First-principles data

- bare TiN(100), surface Ti atom (bonded to H and 5 N; 0.1 Å above the adsorbate-free surface's top heavy atom) beside reacted tBuCOOH (split into C5H9O2 (on Ti) and H (on Ti)), coverage 0.86 per nm²: r²SCAN ΔSCF on r²SCAN+rVV10 geometries (remark: its lab check passed, but had no case like this; its calibration, in a metal, may not carry over; other products may be lower) Ti 2p3/2 core-electron binding energy (CEBE) from E_F on a scale anchored to one measured line 455.02 eV
- clean (001) face of TiSi₂ in the C54 structure, surface Ti atom (bonded to H and 7 Si, and to C and Al of the adsorbate; 0.1 Å above the adsorbate-free surface's top heavy atom) beside reacted AlMe2Cl (inserted into a surface bond), adsorbed at a surface density of 0.64 × 10¹⁴ per cm²: RPBE ΔSCF on r²SCAN+rVV10 geometries (remark: its lab check passed, but had no case like this; the thin slab distorts; the surface is metastable, as it has a lower form; its calibration, in a metal, may not carry over; other products may be lower) Ti 2p3/2 core-electron binding energy (CEBE) from E_F on a scale anchored to one measured line 453.94 eV